Computed values

When the (010) surface of ScGaS3 (space group Cmc21) is calculated with r²SCAN+rVV10, the surface energy per unit area is 0.13 J m⁻².
When the (11-23) facet of hexagonal strontium zinc germanide (SrZnGe) (space group P-6m2) is calculated with r2SCAN meta-GGA, the surface energy per unit area is 0.92 J m⁻².
We ran r2SCAN meta-GGA on cubic Pa-Pt-Al compound PaPt2Al (111) (space group Fm-3m) and found that its surface energy per unit area is 1.02 J m⁻².
We ran r²SCAN+U on double perovskite yttrium nickel manganite (010) and found that its surface energy per unit area is 1.62 J m⁻².
We ran r2SCAN meta-GGA on the (10-11) surface of BaSb2O6 (space group P-31m) and found that its surface energy per unit area is 0.88 J m⁻².
We ran r²SCAN+rVV10 on monoclinic strontium monoaluminate (001) (space group P21) and found that its surface energy per unit area is 1.44 J m⁻².
When the (0001) surface of ErMn6Sn6 (space group P6/mmm) is calculated with r2SCAN meta-GGA, the surface energy per unit area is 0.83 J m⁻².
When the (112) facet of tetragonal niobium gallium antimonide (Nb5GaSb2) (space group I4/mcm) is calculated with r2SCAN meta-GGA, the surface energy per unit area is 1.76 J m⁻².
We ran DFT (PBEsol) on the (111) surface of YCuSb2 (space group P4/nmm) and found that its surface energy per unit area is 0.91 J m⁻².
When the (20-1) surface of Pt6B (space group C2/c) is calculated with r2SCAN meta-GGA (remark: perhaps lowered by a distortion), the surface energy per unit area is 1.67 J m⁻².
We ran r2SCAN meta-GGA on the (110) facet of orthorhombic cadmium titanium oxide (Cd3Ti2O7) (space group Cmc21) and found that its surface energy per unit area is 0.86 J m⁻².
We ran r2SCAN meta-GGA on hexagonal BNb5Si3 (21-30) (space group P63/mcm) and found that its surface energy per unit area is 2.50 J m⁻².
We ran r²SCAN+rVV10 on the (100) facet of monoclinic aluminum vanadium oxide (AlV3O9) (space group C2/c) and found that its surface energy per unit area is 0.81 J m⁻².
We ran r2SCAN meta-GGA on the (10-12) facet of hexagonal gadolinium tantalum boride (GdTaB4) (space group P6/mmm) and found that its surface energy per unit area is 2.45 J m⁻².
When the (011) surface of Tb3Au3Ga8 (space group Immm) is calculated with r2SCAN meta-GGA, the surface energy per unit area is 1.03 J m⁻².
When the (010) facet of orthorhombic zinc beryllium oxide (ZnBeO2) (space group Pna21) is calculated with r2SCAN meta-GGA, the surface energy per unit area is 1.29 J m⁻².
When tetragonal Fe-Co-Al compound Fe3CoAl4 (104) (space group P4/mmm) is calculated with r2SCAN meta-GGA, the surface energy per unit area is 2.09 J m⁻².
When the (212) facet of triclinic palladium germanide (Pd13Ge2) (space group P-1) is calculated with r²SCAN+rVV10, the surface energy per unit area is 1.70 J m⁻².
We ran r2SCAN meta-GGA on Cr3Si-type Nb3Si (211) and found that its surface energy per unit area is 2.11 J m⁻².
When trigonal molybdenum hemicarbide (0001) (space group P-31m) is calculated with r2SCAN meta-GGA, the surface energy per unit area is 2.98 J m⁻².
We ran r²SCAN+rVV10 on tetragonal BeCu2SiTe4 (110) (space group I-4) (remark: may be polar) and found that its surface energy per unit area is 0.59 J m⁻².
We ran r2SCAN meta-GGA on orthorhombic monocalcium gallate (110) (space group Pna21) and found that its surface energy per unit area is 0.95 J m⁻².
When the (10-10) surface of La4MnOS6 (space group P63mc) is calculated with r2SCAN meta-GGA, the surface energy per unit area is 0.66 J m⁻².
When the (001) facet of tetragonal vanadium germanide (V5Ge3) (space group I4/mcm) is calculated with r2SCAN meta-GGA, the surface energy per unit area is 1.80 J m⁻².